DFT results

At the LDA level, rhombohedral In5N2PAs2 (space group R3m) shows an electronic density of states near the Fermi level (within about 0.2 eV) of 0.088 states/eV per atom.

According to LDA, orthorhombic Zr3B4 (space group Immm) has an electronic density of states near the Fermi level (within about 0.2 eV) of 0.477 states/eV per atom.

At the r2SCAN+rVV10 level, W2RuN (space group P-6m2) shows an electronic density of states near the Fermi level (within about 0.2 eV) of 0.478 states/eV per atom, a Fermi-surface average of vF of 4.158 10⁵ m/s, an orientationally averaged unscreened plasma frequency of 4.914 eV, an unscreened plasma energy in the basal plane of 5.144 eV, an unscreened plasma frequency along c of 4.418 eV and a bulk resistivity × MFP, directional mean of 10.94 10⁻¹⁶ Ω m².

According to r²SCAN, trigonal TiV2CN2 (space group P-3m1) (lattice fixed to that of TiNb2CN2) has an electronic density of states near the Fermi level (within about 0.2 eV) of 0.756 states/eV per atom, an orientationally averaged unscreened plasma frequency of 4.271 eV, an unscreened plasma energy in the basal plane of 4.650 eV, an unscreened plasma frequency along c of 3.389 eV, a bulk resistivity × MFP, directional mean of 8.750 10⁻¹⁶ Ω m² and a ρ0λ within the basal plane of 7.766 10⁻¹⁶ Ω m².